Computed values

Fr1 I3 Ti1 (space group C2/m) by r²SCAN+U+rVV10 => sizes of spin moments (with spin-orbit coupling, Ti) 1.69 μB
Hf3TiPd12 (space group P4/mmm) by DFT-r2SCAN => sizes of spin moments (with spin-orbit coupling, Ti) 0.41 μB
Be2 Cl8 Np1 Rb1 (space group R3̄) by r²SCAN+rVV10 => sizes of spin moments (with spin-orbit coupling, Np) 3.57 μB, net spin moment (with spin-orbit coupling) 3.88 μB per formula unit
Al2 Bi1 Y6 (space group Immm) by DFT-r2SCAN => sizes of spin moments (with spin-orbit coupling, Y) 0.23 μB
CaGaTeO6 (space group P-31c) by DFT-r2SCAN => sizes of spin moments (with spin-orbit coupling, O) 0.16 μB, net spin moment (with spin-orbit coupling) 1.00 μB per formula unit
KCu2SnF8 (space group P-1) by r²SCAN+U => sizes of spin moments (with spin-orbit coupling, Cu) 0.41 μB, net spin moment (with spin-orbit coupling) 0.99 μB per formula unit
Sb1 Se4 U1 (space group C2/m) by r²SCAN+rVV10 => sizes of spin moments (with spin-orbit coupling, U) 1.24 μB
Am1 Na3 O8 V2 (space group P2₁/c) by DFT-r2SCAN => sizes of spin moments (with spin-orbit coupling, Am) 5.19 μB